First-principles data

We ran rev-vdW-DF2 on solid Pt(C8H8NO)2 (C8H8NO has SMILES CC([O-])=Cc1ccccn1) (molecular crystal, SG P21/c, 2 f.u./primitive cell, hypothetical packing modeled on the Pd analog) and found that its average platinum–oxygen bond length is 2.008 angstrom, its average platinum–nitrogen bond length is 2.045 angstrom, its nearest C–H distance between neighboring molecules is 2.64 angstrom, its closest approach of carbon atoms in different molecules is 3.30 angstrom, its closest approach of hydrogen atoms in different molecules is 2.26 angstrom and its nearest Pt–C distance between neighboring molecules is 3.59 angstrom.